crystal; space group; system; theory; ¹⁷O quadrupolar coupling constant CQ [MHz]; ∫(ρ↑ − ρ↓) dV over the atom's Voronoi cell [electrons]
m-ZrO2; -; vacancy–chlorine defect pair (V_O–Cl_O), charge +2, spin 1/2, on the O site with 3 Zr at a mean 2.09 Å and the O site with 3 Zr at a mean 2.09 Å, about C1 symmetry, nucleus: O with 4 Zr at 2.08 to 2.33 Å, 5.63 Å from the atom with the most spin; r2SCAN on HSE06 geometries; 0.95; 0.008
α-Al2O3; R-3c; chlorine–calcium defect pair (Cl_O–Ca_Al), charge +1, spin 1/2, about C1 symmetry, nucleus: O with 4 Al at 1.84 to 1.98 Å, 2.76 Å from the atom with the most spin; r2SCAN on HSE06 geometries; 2.04; 0.030